Calculated properties

1. hexagonal gallium monotelluride, free-standing 2D crystal, 3 layers: PBE+D3(BJ) mean distance to the nearest neighbour 2.564 Å, height between the outermost atoms 21.74 Å, mean spacing of the layers 8.360 Å
2. trigonal AuCuSn2 [P-3m1], (10-10) surface, 11.0 Å film: DFT-PBEsol mean distance to the nearest neighbour 2.646 Å, distance between the film's outermost nuclei 9.387 Å, shortest distance between two atoms 2.621 Å
3. monoclinic InSb3SeTe5 [Pm], free-standing 2D crystal, 2 layers: PBE+D3(BJ) mean distance to the nearest neighbour 2.947 Å, height between the outermost atoms 17.03 Å, mean spacing of the layers 9.838 Å
4. Nb2CN [Imm2], (100) surface, 4.5 Å film: DFT-PBE mean distance to the nearest neighbour 2.102 Å, distance between the film's outermost nuclei 2.790 Å, shortest distance between two atoms 2.034 Å
5. AgP2 [P21/c], (001) surface, 10.9 Å film: DFT-PBE mean distance to the nearest neighbour 2.279 Å, distance between the film's outermost nuclei 9.750 Å, shortest distance between two atoms 2.103 Å
6. orthorhombic disilver selenide [P2_12_12_1], (100) surface, 4.5 Å film: DFT-PBEsol mean distance to the nearest neighbour 2.524 Å, distance between the film's outermost nuclei 3.532 Å, shortest distance between two atoms 2.490 Å
7. Y2C electride [R-3m], (11-20) surface, 8.9 Å film: DFT (r2SCAN) mean distance to the nearest neighbour 2.341 Å, distance between the film's outermost nuclei 7.201 Å, shortest distance between two atoms 2.286 Å
8. hexagonal CoCu [P-6m2], (11-20) surface, 7.4 Å film: DFT-PBEsol mean distance to the nearest neighbour 2.364 Å, distance between the film's outermost nuclei 6.155 Å, shortest distance between two atoms 2.303 Å
9. orthorhombic ordered Sn0.5Ge0.5O2 [Pmn2_1], (100) surface, 7.7 Å film: DFT-PBEsol mean distance to the nearest neighbour 1.902 Å, distance between the film's outermost nuclei 6.682 Å, shortest distance between two atoms 1.766 Å
10. In2GaAl3N6 [P31m], (10-10) surface, 14.8 Å film: DFT-PBE mean distance to the nearest neighbour 1.930 Å, distance between the film's outermost nuclei 13.27 Å, shortest distance between two atoms 1.819 Å
11. orthorhombic ordered NiGe0.5Si0.5 [Pmn2_1], (100) surface, 10.2 Å film: DFT-PBE mean distance to the nearest neighbour 2.301 Å, distance between the film's outermost nuclei 8.634 Å, shortest distance between two atoms 2.241 Å
12. CoMoGe2 [P21], (100) surface, 9.6 Å film: DFT-PBEsol mean distance to the nearest neighbour 2.360 Å, distance between the film's outermost nuclei 9.350 Å, shortest distance between two atoms 2.260 Å